{"formula": "Fe2O6ScTi", "sg": "#146", "xc": "r2SCAN+U shifted to the HSE06 gap", "calculated onset above band gap [eV]": 1.02, "onset of direct absorption at 10 per μm [eV]": 3.00, "direct absorption at 589 nm [per μm]": 0.00, "efficiency of an ideal solar cell 0.5 μm thick by direct absorption [%]": 6.1}
{"formula": "AuBaPdSb2", "sg": "#11", "xc": "r2SCAN+rVV10", "states at the Fermi level [per eV per atom]": 0.34}
{"formula": "CaZnPBr", "sg": "R-3m", "xc": "DFT (r2SCAN)", "r2SCAN gap without the coupling [eV]": 1.66}
{"formula": "cubic magnesium arsenide", "sg": "#206", "xc": "DFT (r2SCAN)", "electrons per atom (filled shells, As 4s)": 1.8, "band centre from the valence band top (filled shells, As 4s) [eV]": -9.90, "electrons per atom (filled shells, As 4p)": 5.1, "band centre from the valence band top (filled shells, As 4p) [eV]": -1.72}